{"formula": "Al2GaP3 (aluminum gallium phosphide)", "sg": "P3m1, #156", "xc": "DFT (PBEsol)", "volume [Å³/atom]": 20.4}
{"formula": "LiBiS2 (lithium bismuth sulfide)", "sg": "P4/mmm, #123", "xc": "r2SCAN meta-GGA", "formation energy [eV/atom]": -0.79}
{"formula": "TaNbCN", "sg": "Pmm2", "case": "2 + 2 superlattice", "xc": "DFT (PBE)", "mean bond length at the Ta site for 6-fold coordination [Å]": 2.249}
{"formula": "TiSnSe4", "sg": "P3m1", "xc": "PBE+D3(BJ)", "volume [Å³/atom]": 23.5}
{"formula": "ReMoSSeTe2", "sg": "P3m1, #156", "case": "1 + 1 superlattice", "xc": "rev-vdW-DF2", "computed band-gap energy [eV]": 0.00}
{"formula": "ordered Mg0.5Cd0.5Cl2", "sg": "C2/m, #12", "xc": "PBE+D3(BJ)", "mean bond length at the Mg site for 6-fold coordination [Å]": 2.523}
{"formula": "Ni-Fe compound NiFe", "sg": "P-6m2, #187", "xc": "r2SCAN meta-GGA", "magnetization M [μB/atom]": 1.71, "expt.": "Fe0.5Ni0.5 (alloy, Fm-3m): saturation moment per atom 1.56 μB (single crystal, 300 K, disordered, volume magnetization)"}
{"formula": "BiSbSe3", "case": "sheet, two layers, parallel, Se over Sb", "xc": "PBE+D4", "computed lowest direct bandgap [eV]": 0.511}
{"formula": "MnCoPt2Pd2Ni2", "sg": "Pmmm, #47", "case": "2 + 2 superlattice", "xc": "PET-OMat-S (machine-learned potential)", "volume [Å³/atom]": 13.6}
{"formula": "ordered Si0.5Ge0.5", "sg": "I-4m2, #119", "case": "3 + 3 superlattice", "xc": "DFT (PBE)", "computed band-gap energy [eV]": 0.48, "expt.": "Si0.5Ge0.5 (alloy, amorphous): optical gap 1.45 eV (film, hydrogenated a-Si,Ge:H, about 50 at.% Ge, glow discharge, Tauc plot)"}
{"formula": "Mg3Sb2As2P2", "sg": "P-42m, #111", "case": "2 + 2 superlattice", "xc": "r2SCAN meta-GGA", "D_calc [g cm⁻³]": 3.645, "average nearest-neighbour interatomic distance [Å]": 2.667, "lattice parameter along the a axis [Å]": 6.208, "cell length c [Å]": 12.49, "mean bond length at the P site for 5-fold coordination [Å]": 2.654, "mean bond length at the As site for 5-fold coordination [Å]": 2.726}
{"formula": "indium(II) sulfide", "case": "freestanding sheet, two layers, parallel, S over S", "xc": "PBE+D3(BJ)", "E_vac − E_CBM [eV]": 4.68}
{"formula": "ordered Sn0.25Ge0.75", "sg": "Pmn21, #31", "xc": "rSCAN", "N(E) within ~0.4 eV of EF [states/eV per atom]": 0.060}
{"formula": "Sn2SSe", "sg": "R-3m", "xc": "SevenNet-0 (machine-learned potential)", "volume [Å³/atom]": 26.4}
{"formula": "tungsten(IV) oxide", "case": "freestanding sheet", "xc": "r2SCAN meta-GGA", "remark": "doubtful: it includes the strain energy of another functional's geometry", "formation energy [eV/atom]": -2.05}
{"formula": "AlGaN2", "sg": "P-3m1", "case": "2 + 2 superlattice", "xc": "DFT (PBE)", "directional harmonic mean hole mass ⟨1/mh*⟩⁻¹ [m0]": 0.630}
{"formula": "Mg3Zn3SSe5", "sg": "Cm", "case": "2 + 2 superlattice", "xc": "DFT (PBE)", "formation energy [eV/atom]": -0.99}
{"formula": "ScSbSe2Te", "case": "freestanding sheet, two layers, turned 180°, Te over Se", "xc": "PBE+D3(BJ)", "lattice parameter along the a axis [Å]": 3.985, "average nearest-neighbour interatomic distance [Å]": 2.803, "distance between the outermost atomic planes [Å]": 17.18, "centre-to-centre interlayer spacing [Å]": 10.40}
{"formula": "W-Ti-Ru-Ir compound W2TiRuIr4", "sg": "Pmm2, #25", "case": "2 + 2 superlattice", "xc": "DFT (PBEsol)", "mean bond length at the Ti site for 12-fold coordination [Å]": 2.746}
{"formula": "NbNI", "case": "freestanding sheet, two layers, turned 180°, I over I", "xc": "PBE+D3(BJ)", "vacuum work function [eV]": 3.64}
{"formula": "SnBiSbTe4", "case": "sheet, two layers, turned 180°, Te over a deeper Te", "xc": "HSE06@PBE", "remark": "doubtful", "ionization potential (IP) [eV]": 4.84}
{"formula": "RuCoZnSi (ruthenium cobalt zinc silicide)", "sg": "F-43m, #216", "xc": "DFT (PBE)", "N(E) within ~0.4 eV of EF [states/eV per atom]": 0.440}
{"formula": "Zr2HfTaGe4 (zirconium hafnium tantalum germanide)", "sg": "Pmmm, #47", "case": "2 + 2 superlattice", "xc": "PET-MAD-S 1.6 (machine-learned potential)", "volume [Å³/atom]": 18.3}
{"formula": "platinum(IV) oxide", "case": "freestanding sheet, two layers, turned 180°, O over a deeper O", "xc": "HSE06@PBE", "E_vac − E_CBM [eV]": 5.13}